the reaction CH3CH2OH* → CH2CH2OH* + H* on Ir(111) precovered with 2.9 CH2CHCH2 per nm² (1.03 nm² cell) was studied in r2SCAN+rVV10//rev-vdW-DF2 (remark: the same calculation in rev-vdW-DF2 missed its lab check on clean surfaces' barriers), where its transition-state energy relative to the adsorbed reactant equals 0.73 eV and its activation barrier for the back reaction starting from separately adsorbed products equals 1.03 eV.